Calculated properties

Formula, Space group, System, Method, Remark, Result
B2 ScAl, -, "(111) top surface, current along [10-1], single crystal with fully diffuse surfaces", r2SCAN + a Boltzmann size-effect model, not checked against measurements; its bulk resistivity comes from a calculation that missed its lab check, square-wire resistivity at 295 K (5 nm wide) 49.6 μΩ cm; square-wire resistivity at 295 K (10 nm wide) 32.2 μΩ cm; square-wire resistivity at 295 K (20 nm wide) 23.1 μΩ cm
CaRh2Ge2, "I4/mmm, tetragonal", "(100) top surface, current in that plane and perpendicular to [010], single crystal with fully diffuse surfaces", r2SCAN + a Boltzmann size-effect model, not checked against measurements; its bulk resistivity comes from a calculation that missed its lab check, square-wire resistivity at 295 K (5 nm wide) 30.6 μΩ cm; square-wire resistivity at 295 K (10 nm wide) 19.7 μΩ cm; square-wire resistivity at 295 K (20 nm wide) 14.1 μΩ cm
hcp Mg, P63/mmc, "averaged over orientations, single crystal with fully diffuse surfaces", r2SCAN + a Boltzmann size-effect model, not checked against measurements, square-wire resistivity at 295 K (5 nm wide) 24.6 μΩ cm; square-wire resistivity at 295 K (10 nm wide) 14.4 μΩ cm; square-wire resistivity at 295 K (20 nm wide) 9.22 μΩ cm; square-wire resistivity at 295 K (50 nm wide) 6.03 μΩ cm
beta′-AgZn, "Pm-3m, cubic", "averaged over orientations, single crystal with fully diffuse surfaces", RPBE + a Boltzmann size-effect model, not checked against measurements; its bulk resistivity comes from a calculation that missed its lab check, square-wire resistivity at 295 K (5 nm wide) 23.7 μΩ cm; square-wire resistivity at 295 K (10 nm wide) 15.3 μΩ cm; square-wire resistivity at 295 K (20 nm wide) 11.1 μΩ cm; square-wire resistivity at 295 K (50 nm wide) 8.63 μΩ cm
C15 Al2Sc, Fd-3m, "averaged over orientations, single crystal with fully diffuse surfaces", r2SCAN + a Boltzmann size-effect model, not checked against measurements; its bulk resistivity comes from a calculation that missed its lab check, square-wire resistivity at 295 K (5 nm wide) 43.5 μΩ cm; square-wire resistivity at 295 K (10 nm wide) 29.5 μΩ cm; square-wire resistivity at 295 K (20 nm wide) 22.4 μΩ cm; square-wire resistivity at 295 K (50 nm wide) 18.3 μΩ cm
B2 PdCu, "Pm-3m, cubic", "averaged over orientations, single crystal with fully diffuse surfaces", PBEsol + a Boltzmann size-effect model, not checked against measurements; its bulk resistivity comes from a calculation that missed its lab check, square-wire resistivity at 295 K (5 nm wide) 22.4 μΩ cm; square-wire resistivity at 295 K (10 nm wide) 13.6 μΩ cm; square-wire resistivity at 295 K (20 nm wide) 9.02 μΩ cm; square-wire resistivity at 295 K (50 nm wide) 6.19 μΩ cm
MgCuSn, "F-43m, cubic", "averaged over orientations, single crystal with fully diffuse surfaces", PBEsol + a Boltzmann size-effect model, not checked against measurements; its bulk resistivity comes from a calculation that missed its lab check, square-wire resistivity at 295 K (5 nm wide) 25.9 μΩ cm; square-wire resistivity at 295 K (10 nm wide) 15.7 μΩ cm; square-wire resistivity at 295 K (20 nm wide) 10.5 μΩ cm; square-wire resistivity at 295 K (50 nm wide) 7.32 μΩ cm
LuOs2, "P63/mmc, hexagonal", "averaged over orientations, single crystal with fully diffuse surfaces", r2SCAN + a Boltzmann size-effect model, not checked against measurements; its bulk resistivity comes from a calculation that missed its lab check; the mean free path is too short for Boltzmann transport to be reliable, square-wire resistivity at 295 K (5 nm wide) 120 μΩ cm; square-wire resistivity at 295 K (10 nm wide) 106 μΩ cm; square-wire resistivity at 295 K (20 nm wide) 99.8 μΩ cm; square-wire resistivity at 295 K (50 nm wide) 96.1 μΩ cm